At the HSE06 level, NbW₄S₈Se₂ (space group Cm) shows a density of states within about 0.4 eV of the Fermi level of 0.188 states/eV per atom.
According to GGA-PBEsol, a neutral S interstitial in HfGaS (space group P4/nmm) (48-atom cell) has a density of states within about 0.4 eV of the Fermi level of 0.269 states/eV per atom.
According to r2SCAN-L, substitutional Ag on the Mo site in TiWMo₂Si₈ (space group P4/mmm) (substitution level 1/8) has a density of states within about 0.4 eV of the Fermi level of 0.259 states/eV per atom.
According to GGA-PBEsol, a neutral Sc-on-Ni antisite defect (site 2 of 4) in Sc₃Ni₈Sn (space group Cm) (periodic cell with 36 atoms) has a density of states within about 0.4 eV of the Fermi level of 0.815 states/eV per atom.
According to OFR2, ScPt5Si (space group P4/mmm) has a density of states within about 0.4 eV of the Fermi level of 0.359 states/eV per atom.
According to optB86b-vdW, Sc4ZrPd5 (space group P4/mmm) has a density of states within about 0.4 eV of the Fermi level of 0.799 states/eV per atom.
At the HISS level, CaRuGa₂ (space group Pnma) shows a density of states within about 0.4 eV of the Fermi level of 0.368 states/eV per atom.
At the LDA level, substitutional Se on the B site in AlB2-type titanium diboride (space group P6/mmm) (substitution level 1/16) shows a density of states within about 0.4 eV of the Fermi level of 0.297 states/eV per atom.
At the GGA-PBEsol level, a neutral Ru vacancy in Ca3Ru4Ge4 (space group I-43m) (44-atom cell) shows a density of states within about 0.4 eV of the Fermi level of 0.519 states/eV per atom.
At the HISS level, neutral interstitial H in Mg₃Pd₂Ag₃ (space group P6̄2m) (periodic cell with 24 atoms) shows a density of states within about 0.4 eV of the Fermi level of 0.262 states/eV per atom.
At the BEEF-vdW level, a neutral Ta-on-Al antisite defect in TiTa₅Al₂C₄ (space group P3̄m1) (periodic cell with 48 atoms) shows a density of states within about 0.4 eV of the Fermi level of 0.296 states/eV per atom.
According to LDA, a neutral Co vacancy defect (site 2 of 3) in Co₅CuAl₆ (space group Cmmm) (periodic cell with 36 atoms) has a density of states within about 0.4 eV of the Fermi level of 0.529 states/eV per atom, a net spin moment of the cell of 0.002 μB and a largest spin moment on one atom of 0.001 μB.